First-principles data

crystal, symmetry, system, functional, remark, result
Cs4BaSr3As2Sb2, Fmm2, -, PET-OMAD-S+D3(BJ) (machine-learned potential), -, polycrystalline transverse sound velocity 1.250 km/s; Debye temperature (elastic) 120.9 K
YRuZn2, I4/mmm, -, PBEsol, -, Debye temperature (elastic) 272.1 K
MgRhPdZn, F-43m, -, RPA@r2SCAN, -, formation energy -0.60 eV per atom
Ag2ZrP2, P-3m1, -, WC, -, formation energy -0.46 eV per atom
Cd5SSeTe3, R3m, -0.8% uniaxial strain along [0001], LDA, doubtful: the gap is so narrow that the bands may be crossed or inverted, computed energy band gap 0.07 eV
Mg2La2Ag2SiGe3, C2, -, r2SCAN, -, N(E) within ~0.4 eV of EF 0.405 states/eV per atom; highest zone-center phonon frequency of the computed cell 339.5 1/cm; ΔH_mix relative to MgLaAgSi2 (I-4m2) and MgLaAgGe2 (I-4m2) 0.852 meV atom⁻¹
PdAg3, Pm-3m, -, LDA, -, formation energy -0.05 eV per atom
Ta4Mo, I4/m, -, PBEsol, -, lowest zone-center optical phonon frequency (negative if imaginary) 120.3 1/cm; phonon-limited basal-plane resistivity at 300 K 18.56 micro-ohm cm; phonon contribution to the c-axis resistivity at 300 K 11.96 micro-ohm cm; EPC constant λ 0.644; average distance an electron travels between collisions at 300 K 4.440 nm
Y2C, P63/mmc, -, r2SCAN, -, formation energy -0.45 eV per atom
TiSi2C3, Pmm2, -, HSE06, -, formation energy -0.18 eV per atom
BaMgAg2Si, I-4m2, -, AM05, -, volume 23.1 Å3/atom
MoPt2, Immm, "biaxial ε∥ = +1.6%, (100) plane", PBEsol, -, N(E) within ~0.2 eV of EF 0.629 states/eV per atom; mean carrier speed at the Fermi energy 5.189 10⁵ m/s; strain energy per atom 13.63 meV atom⁻¹; average in-plane stress (σxx + σyy)/2 (tensile > 0) 8.990 GPa
AlBP2, P-4m2, 12 GPa, GLLB-SC, -, computed energy band gap 0.82 eV
Ga5AlSb6, P3m1, -, r2SCAN, -, computed Eg^dir 0.435 eV
BeZn3S4, P-43m, -, PBEsol, -, reciprocal of the direction-averaged inverse hole effective mass 0.454 m_e; Voigt–Reuss–Hill shear modulus 40.12 GPa; Young's modulus E in the Hill approximation 103.8 GPa; elastic modulus C11 117.8 GPa; elastic modulus C12 66.60 GPa
Sb2Se2Te, R3m, "ε_[1-100] = +1.2%, uniaxial", SevenNet-l3i5+D3(BJ) (machine-learned potential), -, lowest zone-center optical phonon frequency (negative if imaginary) 41.03 1/cm
AgTlSSe, I212121, -, HISS+SOC, -, computed energy band gap 0.52 eV
TaNiCo, P63/mmc, on the lattice of TaIrCo, PBEsol, -, mean nearest-neighbour distance 2.509 Å; average Ni-site bond length (14 nearest neighbors) 2.757 Å
ZrVSn, P4/nmm, -, PBEsol+DMFT, -, max. long-lived d moment (PM state) 0.326 μ_B; largest equal-time local magnetic moment of any d shell 1.969 μ_B; effective mass enhancement 1.309
Li5AuO2Te, P4/mmm, -, PBEsol, -, formation energy -1.28 eV per atom
La6As2SbP3, C2/m, -, r2SCAN, -, "calculated density 5.573 g cm⁻³; mean nearest-neighbour distance 3.046 Å; a 19.10 Å; cell parameter along the b axis 4.375 Å; c-axis lattice parameter 8.779 Å; ∠(a, c) of the conventional cell 103.4 °"
Fr4BiAsSb4, Fmm2, -, r2SCAN, without LO-TO splitting, top zone-centre optical mode 233 1/cm
NaGaGeO4, I-4, -, PET-OMAD-S (machine-learned potential), -, bulk elastic modulus 46 GPa
HfZr2S2Se4, P3m1, "biaxial ε∥ = -1.5%, (0001) plane", rev-vdW-DF2, -, volume 23.6 Å3/atom